DD-RSH-CAM, as a correction to r²SCAN gives the Ga₂AlN₃ (100) surface (Cmc2₁, no. 36) an E_vac − E_VBM (DD-RSH-CAM, lowest-energy surface) of 7.03 eV and an electron affinity χ calculated with DD-RSH-CAM of 2.43 eV.
DD-RSH-CAM, as a correction to r²SCAN predicts that the Zn₂SiS₄ (112) surface (I4̄, no. 82) (remark: about 1.1 eV less on a face of like energy) has an E_vac − E_VBM (DD-RSH-CAM, lowest-energy surface) of 7.90 eV and an electron affinity χ calculated with DD-RSH-CAM of 3.44 eV.
DD-RSH-CAM, as a correction to r²SCAN+rVV10 predicts that the (100) surface of GeSiSe3 (P21/c) has an E_vac − E_VBM (DD-RSH-CAM, lowest-energy surface) of 5.88 eV and an electron affinity χ calculated with DD-RSH-CAM of 3.52 eV.
DD-RSH-CAM, as a correction to r²SCAN predicts that the MgZn₄Te₅ (312) surface (I4̄, no. 82) has an E_vac − E_VBM (DD-RSH-CAM, lowest-energy surface) of 6.06 eV and an electron affinity χ calculated with DD-RSH-CAM of 3.18 eV.
DD-RSH-CAM, as a correction to r²SCAN gives the AgMgInSe₃ (130) surface (C222₁, no. 20) an E_vac − E_VBM (DD-RSH-CAM, lowest-energy surface) of 6.67 eV and an electron affinity χ calculated with DD-RSH-CAM of 4.40 eV.